Computed values

We ran r2SCAN+rVV10 on SnGe2Sb in P-3m1, No. 164 and found that its formation energy is 0.03 eV atom⁻¹. When Y4N2Se2S in C2/m, No. 12 is calculated with r2SCAN meta-GGA, the formation energy is -2.17 eV atom⁻¹. When Ir2O3F in P-1, No. 2 is calculated with r2SCAN meta-GGA, the formation energy is -0.92 eV atom⁻¹. We ran r2SCAN meta-GGA on Nb11O14(AsO4)9 in P-4 and found that its formation energy is -2.18 eV atom⁻¹. We ran r2SCAN+rVV10 on BiAsS3 in P21, No. 4 and found that its formation energy is -0.28 eV atom⁻¹. We ran r2SCAN+rVV10 on LiZn3Sc2S6 in P3m1, No. 156 and found that its formation energy is -1.49 eV atom⁻¹. We ran r2SCAN meta-GGA on ZnBe3P2N6 in P1, No. 1 and found that its formation energy is -0.96 eV atom⁻¹. When CuVF4 in P21, No. 4 is calculated with r2SCAN+U, the formation energy is -2.45 eV atom⁻¹. We ran r2SCAN meta-GGA on SrAg5Bi3 in P6mm, No. 183 and found that its formation energy is -0.07 eV atom⁻¹. When NaLaMgWO6 in Pc, No. 7 is calculated with r2SCAN meta-GGA, the formation energy is -2.88 eV atom⁻¹. We ran r2SCAN+rVV10 on In4Bi3Sb in P4mm, No. 99 and found that its formation energy is -0.03 eV atom⁻¹. When V2SiSe5 in P-1 is calculated with r2SCAN+rVV10, the formation energy is -0.78 eV atom⁻¹. We ran r2SCAN meta-GGA on Th2PON in P3m1 and found that its formation energy is -2.57 eV atom⁻¹. We ran HSE06 hybrid DFT on Lu2Cr6MoN9 in R-3, No. 148 and found that its formation energy is -0.92 eV atom⁻¹. We ran r2SCAN meta-GGA on BaSrRuNbO6 in Fddd, No. 70 and found that its formation energy is -2.67 eV atom⁻¹. When BiRhRuO6 in P21/m, No. 11 (spin polarization neglected) is calculated with r2SCAN+rVV10, the formation energy is -1.09 eV atom⁻¹.